Q: What does r2SCAN meta-GGA give for an O atom (bonded to 2 In and 1 Ga; 2.85 Å from the defect) at an O vacancy holding two H (charge +2; as one H on metal and a hydroxyl; the missing O was bonded to 2 Ga and 1 Zn; nearest metals Ga at 1.8 Å, Ga at 1.9 Å, Zn at 2.5 Å, Zn at 3.9 Å and Ga at 3.9 Å) in amorphous InGaZnO4 (remark: such values missed their lab check; a learned potential made the glass)?
A: The quadrupole coupling C_Q of ¹⁷O is 4.70 MHz and the field-gradient asymmetry η is 0.41.